Computed values

| formula | case | theory | remark | ICOHP(Cl-Pt), mean for added Cl bonded to 2 Pt [eV] | mean Cl-Pt bond order (ICOBI) for added Cl bonded to 2 Pt |
|---|---|---|---|---|---|
| initially bare Pt(110), after adsorbing 18.4 Cl per nm² | 0.87 nm² cell | r2SCAN+rVV10 | a rebuilt layer, which a real surface needn't reach; from a provisional projection; its electronic state is in doubt; r2SCAN+rVV10's magnetism here may be an artefact | -2.64 | 0.41 |